Crystal, Case, Theory, Remark, Cl 2p3/2 XPS binding energy referred to the vacuum level of the surface before adsorption and calibrated to a single measured peak [eV]
"SiO2(101) (α-cristobalite, OSiMe3: 2.4 nm⁻², OH: 2.4 nm⁻²)", "Cl atom (bonded to B; one of 3 alike) of intact adsorbed BCl3, adsorbed at a surface density of 0.61 × 10¹⁴ per cm²", r2SCAN ΔSCF on r2SCAN+rVV10 geometries, "its lab check passed, but had no case like this; one of several forms of this termination; at best metastable, as a reacted form is lower", 204.29